DFT results

Calculations on a two-dimensional structure of Bi3SbSe3Te3 (Cm, #8) (1-layer slab) with LDA yield an average electron effective mass of 0.10 m_e.
Calculations on zinc-blende MgSe with mBJ yield an average electron effective mass of 0.27 m_e.
Calculations on TiGeO4 (Cmmm) with PBE yield an average electron effective mass of 0.53 m_e.
Calculations on rock-salt BaTe (Fm-3m) with LDA yield an average electron effective mass of 0.33 m_e.